{"formula": "C1 Co1 Mg1 Ru2", "sg": "P4/mmm", "xc": "SevenNet-l3i5 (machine-learned potential)", "c44 [GPa]": 49.00, "ν (Hill average)": 0.372, "longitudinal sound velocity vl (polycrystalline) [km s⁻¹]": 6.216, "aggregate shear-wave velocity VS [km s⁻¹]": 2.802, "ΘD (elastic) [K]": 406.3}